gaseous CoCl(CO)3⁻, doublet, anion of: tricarbonylchlorocobalt | ωB97X-D3(BJ) | Co-Cl distance 2.292 Å | shortest Co-C distance (center to ligand) 1.796 Å | longest Co-C distance (center to ligand) 1.817 Å | smallest C-Co-C angle 100 degrees | largest C-Co-C angle 118 degrees | smallest C-Co-Cl angle 112 degrees
gaseous CoCl3⁻, quartet, anion of: cobalt trichloride | ωB97X-D3(BJ) | Co-Cl distance (center to ligand) 2.220 Å | Cl-Co-Cl angle 120 degrees